Simulation summary

TaPt4Ni4 (I4/mmm, tetragonal) by EAM (force field) (remark: without LO-TO splitting) -> highest optical phonon frequency at Γ 238 cm^-1
YLuAl2O6 (P-3m1, trigonal), under uniaxial strain of +2% in the [1-100] direction, other dimensions fixed by vdW-DF-C09 -> calculated E_g^dir 3.805 eV
Zr2Ti2CN3 (R3m, rhombohedral), -1.2% uniaxial strain parallel to [0001] by CHGNet 0.3.0 (machine-learned potential) -> volume 11 Å3/atom
hexagonal perovskite BaNiO3 by PBEsol -> electron band mass 1.29 m_e
CdSiN2 (I-42d) by r2SCAN -> volume 12 Å3/atom
MgSn2PbTe4 (P2/m, monoclinic) by LDA (remark: doubtful: it includes the strain energy of another functional's geometry) -> formation energy per atom -0.4 eV atom⁻¹
BaSrScFeO6 (F-43m, cubic) by r2SCAN -> volume 12 Å3/atom
RaMgAsH (P3m1) by HSE06 -> volume 24 Å3/atom
Y3Ni4Pb4 (Immm, orthorhombic) by PBEsol -> formation energy per atom -0.3 eV atom⁻¹
CaRhFeP2 (I-4m2, tetragonal) by PBEsol (remark: without LO-TO splitting) -> highest optical phonon frequency at Γ 399 cm^-1
Co3N (P6322), -0.8% biaxial strain in the (10-10) plane by HSE06 -> net magnetization 1.0 μB/atom
Zr2MnPt9 (P4/mmm, tetragonal) by PBEsol+DMFT -> maximum dynamically screened moment of a d shell in the paramagnetic state 4.217 μ_B, largest unscreened (instantaneous) d-shell local moment 4.290 μ_B
ZrTiSi2 (Pmm2), at 9 GPa by r2SCAN -> electronic density of states near the Fermi level (within about 0.4 eV) 0.487 states/eV per atom
Hf3Co2Ni3 (P-62m, hexagonal) by HSE06 (remark: doubtful: it includes the strain energy of another functional's geometry) -> formation energy per atom -0.2 eV atom⁻¹
HfCoSi (Pnma, orthorhombic), -1.2% (001) biaxial strain by BLYP -> electronic density of states near the Fermi level (within about 0.4 eV) 0.680 states/eV per atom
Mn2S3 (R-3c, rhombohedral) by PBEsol -> formation energy per atom -0.7 eV atom⁻¹